Simulation summary

[r2SCAN+rVV10] Ga/graphene (single adatom): adatom–C bond length (shortest) at the most stable site = 2.59 Å, adatom z coordinate at its ground-state site, with the clean surface's topmost atom at z = 0 = 2.15 Å, net Bader charge at the lowest-energy adsorption site = 0.63 e, absolute value of the Hirshfeld-projected spin moment on the adatom, most stable site = 0.00 μ_B